First-principles data

* monoclinic Cu₂O(SeO₄) [#12]: r²SCAN E(VB) − E(VB−1) in the spin channel of the valence-band maximum 0.00 eV
* monoclinic Li₂CoSnO₄ [#10]: r2SCAN+U E(VB) − E(VB−1) in the spin channel of the valence-band maximum 0.40 eV
* trigonal KPbNiF₆ [#149]: r2SCAN+U E(VB) − E(VB−1) in the spin channel of the valence-band maximum 1.24 eV
* tetragonal CaMnF₄ [#125]: r2SCAN+U E(VB) − E(VB−1) in the spin channel of the valence-band maximum 0.00 eV